Computed values

| crystal | symmetry | functional | remark | ΔHf [eV atom⁻¹] |
|---|---|---|---|---|
| SrPtZn | P-6m2, hexagonal | DFT-HSE06 | doubtful: it includes the strain energy of another functional's geometry | -0.73 |
| SnGe2SiTe2S6 | P1, triclinic | DFT-PBEsol | - | -0.30 |
| Ta3Ag2 | I4/mmm, tetragonal | DFT-HSE06 | doubtful: it includes the strain energy of another functional's geometry | 0.15 |
| Sc2Ni2Si | C2/c, monoclinic | DFT-PBEsol | - | -0.75 |
| CsCaI3 | R-3c, rhombohedral | DFT-PBEsol | - | -1.80 |
| 6H-BaRuO3 | P63/mmc, hexagonal | DFT-PBEsol | - | -1.89 |
| MgZr3Ir2NiGa2 | Amm2, orthorhombic | DFT-HSE06 | doubtful: it includes the strain energy of another functional's geometry | -0.80 |
| Pd4Bi4TeSe3 | R3, rhombohedral | PET-MAD-S 1.6 (machine-learned potential) | - | -0.40 |